Calculated properties

When the Ge_Al-La_Al associate in sapphire (alumina) is calculated with HSE06 (remark: some electrons of Ge_Al–La_Al(-3) may be the host's own), the net spin moment (charge -3) is 0 μB.

We ran HSE06 on the N_P-V_P associate in cubic gallium phosphide (remark: N_P–v_P can rearrange into a lower defect) and found that its net spin moment (charge +3) is 0 μB, its net spin moment (charge +1) is 0 μB and its net spin moment (charge -1) is 0 μB.